Calculated properties

formula; case; theory; remark; transition-state Bader charge of the reacting N atom [e]; transition-state Bader charge of the reacting H atom [e]
clean (2×2)-reconstructed InN(0001) with indium adatoms; "reaction N2H4(g) → N2H3* + H* (dissociative adsorption; N2H3 goes to the In rest atom and H to the In adatom) at an adatom and the nearest rest atom (bare In and bare In), 1.30 nm² simulation cell"; r²SCAN+rVV10; its electronic state is in doubt; -0.80; -0.15